According to HSE06 on r2SCAN geometries, an O atom (bonded to 1 In and 2 Ga; 2.97 Å from the defect) at an O vacancy holding one H (charge -1; as H on metal; the missing O was bonded to 2 In and 1 Ga; nearest metals Ga at 2.0 Å, In at 2.6 Å, In at 2.9 Å, Ga at 2.9 Å and Zn at 3.3 Å) in amorphous InGaZnO4 of low density (5.53 g/cm³) (remark: such values missed their lab check; a learned potential made the glass; metals trap two of the electrons, and in HSE06 such forms are almost never as stable as charge +1) has a C_Q(¹⁷O) of 5.11 MHz.
According to r2SCAN meta-GGA, a Si interstitial (Siᵢ) in β-Si₃N₄ (total magnetic moment 0 μB for q = 0 and 1 μB for q = -1) (remark: the spin is unsure; a lower electronic state was found; such values missed their lab check) has an E(q = 0, R_eq of q = -1) − E(q = 0, R_eq of q = 0) of 1.24 eV and an E(q = -1, R_eq of q = 0) − E(q = -1, R_eq of q = -1) of 1.45 eV.
According to r2SCAN meta-GGA, an O atom (neighbours Ga at 1.82 Å (which has 4 O), Ga at 1.85 Å (3 O), Ga at 2.18 Å (5 O); 2.17 Å from the defect) at an O vacancy holding one H (charge 0; as H on metal; the missing O was bonded to 3 Ga; nearest metals Ga at 2.2 Å, Ga at 2.4 Å, Ga at 2.6 Å, Ga at 3.1 Å and Ga at 3.3 Å) in Ga₂O₃ (amorphous) (remark: a learned potential made the glass; this form is never the stable one in HSE06) has a s-orbital spin population in the atom's PAW sphere of 0.005 electrons and a p-electron spin moment of the atom within its PAW sphere of 0.051 electrons.
According to ωB97M-V/SMD//B3LYP-D4, the aqueous cleavage of the Si-C bond of Si(OH)3-CH2OH (a cluster model of a low-k film, as made or after a plasma) by acid hydrolysis with H3O⁺ (1 M etchant, +3 explicit H2O, dissociative route) (remark: this method missed its lab check; probably too high, as the hydronium must stay beside the bond) has an E_elec(RC) rel. to isolated reactants of -46.3 kJ mol⁻¹, an electronic energy of the first transition state relative to the separated reactants (Si-C breaks and H transfer) of 125.5 kJ/mol, an electronic energy of the intermediate relative to the separated reactants (with the bond broken and nothing in its place) of 64.7 kJ/mol and an electronic energy ΔE of the product complex referenced to the free reactants of -154.6 kJ mol⁻¹.
According to PBEsol (partly with r2SCAN force constants) + T-matrix and Boltzmann transport, substitutional Sb on the Zr site (SbZr) in baddeleyite (ZrO₂) (1×10²⁰ cm⁻³ of defects in the +1 charge state, neglecting phonon-carrier scattering) (remark: the same calculation in r2SCAN missed its lab check on dopants that give free carriers; the host's anharmonic force constants fit less well than usual) has an average phonon-defect scattering rate at 1.5 THz due to the mass difference only of 0.066 ns⁻¹, an average phonon-defect scattering rate at 2 THz due to the mass difference only of 0.24 ns⁻¹, an average phonon-defect scattering rate at 3 THz due to the mass difference only of 2.3 ns⁻¹, an average phonon-defect scattering rate at 4 THz due to the mass difference only of 7.7 ns⁻¹, an average phonon-defect scattering rate at 6 THz due to the mass difference only of 7.7 ns⁻¹ and an average phonon-defect scattering rate at 8 THz due to the mass difference only of 9.0 ns⁻¹.
According to ωB97M-V/SMD//B3LYP-D4, the intermediate in the aqueous cleavage of the Si-O bond of Si(OSiH3)2F-OSiH3 (a cluster model of SiO2) by HO2⁻ (keeping its O-O bond) (3 further explicit waters, etchant at 1 mol/L, associative path; at this point: adduct) has a Si–O(leaving group) Wiberg bond index of 0.68, a net atomic charge of the silicon centre from intrinsic atomic orbitals of 1.89 e and an IAO-derived partial atomic charge on the O being displaced of -1.02 e.
According to B3LYP-D4/C-PCM, the third transition state in the aqueous oxidation of the Ge-Si bond of Ge(GeH3)(SiH3)(OH)-SiH3 (a cluster model of SiGe) by HO2⁻ (3 further explicit waters, etchant at 1 mol/L, multistep oxidation; at this point: Ge-O forms and O-O breaks) has a Ge–Si_LG distance (LG: leaving group) of 4.675 Å, an imaginary frequency magnitude of 354 cm⁻¹, a bond-forming Ge–O distance of 2.694 Å and an angle between the incoming and leaving groups at the reaction center of 26 °.
At the ωB97M-V/SMD//B3LYP-D4 with no outer waters and a literature proton hydration energy level, H⁺ release from [Cu(C₂H₇NO)(H₂O)₄]²⁺ yielding [Cu(C₂H₇NO)(OH)(H₂O)₂]⁺ + H₂O in water (ligand, in any protonation state: ethanolamine) (remark: this method missed its lab check; the method's mean absolute error on like measurements is 4.1 log units) shows a dissociation constant (pKa, 25 °C) of 5.2 and a standard Gibbs energy of reaction (Δ_rG°) at 25 °C of 29.5 kJ mol⁻¹.
At the optB88-vdW//rev-vdW-DF2 level, iPr-amd* + H₂O* → HiPr-amd* + OH* on the Cu(111) surface (HiPr-amd: N,N'-diisopropylacetamidine, iPr-amd: N,N'-diisopropylacetamidinate) (remark: the same calculation in rev-vdW-DF2 missed its lab check) shows an activation energy E_a (reference: reactants adsorbed separately) of 0.15 eV.
According to r2SCAN+rVV10, a C atom (bonded to 3 H and B; one of 3 alike) of intact adsorbed BMe3 on hydroxylated α-Al2O3(0001), with 15.3 bridging OH per nm² (coverage 0.73 per nm²) has a shortest C–H bond length of 1.09 Å, a longest C-H bond distance of 1.10 Å, a bonded C–B distance of 1.62 Å and a vertical distance above the highest heavy atom of the adsorbate-free surface of 2.5 Å.
At the ωB97M-V//ωB97X-D3(BJ) level, the electron-attachment-induced cleavage of vapor-phase ZrCl₂Br₂ into neutral ZrClBr₂ and the atomic chlorine anion (remark: not checked against measurements) shows a 0 K thermochemical threshold energy of 1.25 eV.
At the r2SCAN meta-GGA level, a Ga atom (bonded to 4 O; 3.90 Å from the defect) at interstitial H (charge -1; as H on metal; nearest metals In at 1.8 Å, In at 1.9 Å, Ga at 2.7 Å, Ga at 3.2 Å and In at 3.4 Å) in amorphous In-Ga-Zn oxide (In:Ga:Zn = 2:2:1) (remark: such values missed their lab check; a learned potential made the glass; usually not the lowest form at this charge) shows a ⁷¹Ga quadrupole coupling C_Q (eQV_zz/h) of -18.9 MHz and an electric field gradient asymmetry parameter of 0.78.